First-principles data

According to rVV10, ordered HfS0.5Te1.5 (space group Pm, no. 6) has a density of states within about 0.4 eV of the Fermi energy of 0.228 states/eV per atom.

At the rev-vdW-DF2 level, ordered InSe0.5S0.5 (space group P1, no. 1) shows an average volume per atom of 25 A^3/atom.

According to DFT (PBEsol), the (110) surface of Mo2RhTa3 (space group P4/mmm, no. 123) (film thickness 9.1 Å) has a density of states within about 0.2 eV of the Fermi energy of 0.825 states/eV per atom.

According to HSE06 hybrid DFT, a (001) slab of InPtSr (slab thickness of about 14 Å, indexed in the ordered cell, Pt atoms nearest the surface replaced with Cu) has a workfunction of 3.3 eV.

At the DFT (PBEsol) level, L12 Co3Ti (remark: doubtful: the cell isn't fully relaxed) shows a density of states within about 0.4 eV of the Fermi energy of 1.393 states/eV per atom, a DOS spin polarization near EF of -15.53 % and a largest atomic spin magnetic moment of 0.309 μB.

At the r2SCAN meta-GGA level, a neutral interstitial N atom in Au6InMg (space group P-6m2, no. 187) (calculated in a cell of 24 atoms) shows a density of states within about 0.4 eV of the Fermi energy of 0.272 states/eV per atom.

At the DFT (PBEsol) level, Si-site B (site 2 of 3) in C4Si3Ta (space group P3m1, no. 156) (substitution level 1/12) shows a ΔE_sub of 1.3 eV.

According to r2SCAN meta-GGA, the (10-10) surface of CaMgPt2Al2 (space group P-3m1) (15.2 Å film) has a workfunction of 4.2 eV.

At the r2SCAN+rVV10 level, cobalt phosphosulfide (space group P21/c, no. 14) shows an E_form of -0.7 eV atom⁻¹.

At the PET-OMAD-S (machine-learned potential) level, a neutral Sc vacancy (next to 12 Al, 1 Hf and 3 Sc) in Sc3HfAl8 (space group Cm) (36-atom cell, from the pure elements) shows a defect formation energy of 2.7 eV.

According to r2SCAN+rVV10, Ta substituting for Sb (site 1 of 3) in SbTe (space group P-3m1) (1 in 18) has a ΔE_sub of 0.4 eV.

At the r2SCAN meta-GGA level, a neutral Pt-on-Mn antisite in BaMnPtO6 (space group P312) (54-atom cell) shows a calculated HOMO-LUMO gap of 0.103 eV.

At the EAM (force field) level, CoNi3Cu2 (space group Pmn21) (remark: without LO-TO splitting) shows an ω_max(Γ) of 305 cm⁻¹.

According to mBEEF, a neutral Hf-on-Ga antisite defect in Ga2Hf6Ru (space group P-62m, no. 189) (calculated in a cell of 27 atoms) has a density of states within about 0.4 eV of the Fermi energy of 0.936 states/eV per atom.

According to r2SCAN+SOC, the (100) surface of AgLuTe2 (space group P-421m, no. 113) (film thickness 10.3 Å) (remark: doubtful: it includes the strain energy of another functional's geometry) has a surface energy per unit area of 0.5 J m⁻².

At the mBEEF level, the (110) surface of Cr5V4 (space group I4/mmm, no. 139) (film thickness 12.2 Å) shows a workfunction of 4.8 eV.